compound	symmetry	functional	result
Ag1 Au3 Sn3	R3̄	r2SCAN	shear modulus μ 12.6 GPa; Young's modulus of elasticity 35.6 GPa; Poisson's coefficient ν 0.41; mass per unit volume 10.6 g cm⁻³; bulk modulus B 65.1 GPa; universal anisotropy index A^U 3.5
In3 Se8 Ti1 Zr3	R3̄m	r²SCAN+rVV10	mass per unit volume 5.67 g cm⁻³
Br8 La6 Se1	R3̄	r²SCAN+rVV10	average Bader charge of La 1.46 e; average Bader charge of Se -1.78 e; average Bader charge of Br -0.87 e
Hf2 Pd1 Zn1	P4/mmm	r2SCAN	resistivity × MFP, worst axis 11.7 ×10⁻¹⁶ Ω m²
La1 Sr1 Te2	R3̄m	r²SCAN+rVV10	perceptual lightness L* 42; colour parameter a* 5; CIE 1976 b* coordinate -16; chroma (C*_ab) 17
Rh1 Sr5	Pnma	r2SCAN	cell volume per atom 43 Å3/atom
K2 Pu1 S6 Sc2	C2/m	r²SCAN+rVV10 shifted to the HSE06 gap	refractive index at 589 nm normal to the ab plane 2.16; refractive index at 589 nm for light polarized at 30° to a 2.52; index of refraction at 30° to the b-axis for a wavelength of 589 nm 2.74
Na2 O6 Pb1 U1	R3	r2SCAN	ΔE_f -2.2 eV per atom
Ag2 La1 Pt2	I4/mmm	r2SCAN	electronic density of states N(E_F) with SO coupling 0.44 per eV per atom
Ca3 Sb1 Te1	Cmce	r²SCAN+rVV10 shifted to the HSE06 gap	refractive index along the a axis at 589 nm 2.84; refractive index n_b at 589 nm 3.08; refractive index at 589 nm for light polarized along c 3.22
Hg1 Ir1 O6 Sr2	R3̄	r2SCAN	electron effective mass m* 1.10 m_e
TlTaH2Cl8	P-1	HSE06	calculated E_g^dir 3.55 eV; bandgap calculated with spin–orbit coupling (SOC) 3.48 eV; calculated min. direct gap (incl. SOC) 3.48 eV